1. trigonal ordered Ge0.375Si0.625 [P3m1, #156]: HSE06 calculated Eg (direct) 1.263 eV
2. sulvanite-type Cu3TaSe4 [P-43m], +2.4% uniaxial strain along [111]: PBE0 calculated Eg (direct) 3.714 eV